Simulation summary

| crystal | symmetry | system | functional | average DOS within approximately ±0.4 eV of the Fermi level [states/eV per atom] |
|---|---|---|---|---|
| TaTi3Mo2 | P4/mmm | - | r2SCAN meta-GGA | 1.384 |
| La2Ir4CuP3 | P-4m2 | As dopant on a P site (5-fold site), 1-in-9 replacement | r²SCAN+SOC | 0.409 |